Task: estimate the DFT (PBE) result for a (11-20) film of TaN (about 7 Å thick).
Answer: mean density of states in a window of roughly ±0.2 eV centred on E_F 0.542 states/eV per atom

Task: estimate the DFT (PBEsol) result for C16 RhZr2.
Answer: mean density of states in a window of roughly ±0.4 eV centred on E_F 1.238 states/eV per atom

Task: estimate the DFT (LDA) result for a neutral hydrogen vacancy defect (Vac_H) in δ-niobium dihydride (24-atom cell).
Answer: mean density of states in a window of roughly ±0.4 eV centred on E_F 0.357 states/eV per atom

Task: estimate the HSE06@PBE result for a neutral germanium vacancy defect (Vac_Ge) in hexagonal germania (27-atom cell).
Answer: calculated E_LUMO − E_HOMO 2.113 eV, total magnetic moment per cell 4 Bohr magnetons and maximum site-projected spin moment 0.615 Bohr magnetons